Simulation summary

crystal  symmetry  case  theory  mean distance to the nearest neighbour [Å]  distance between the film's outermost nuclei [Å]  shortest distance between two atoms [Å]
VW₂GeSi₅ (010) surface  Fmm2  13.6 Å film  r2SCAN  2.532  11.49  2.477
BaSO4  Pnma  (001) surface, 7.1 Å film  HSE06  1.685  6.343  1.447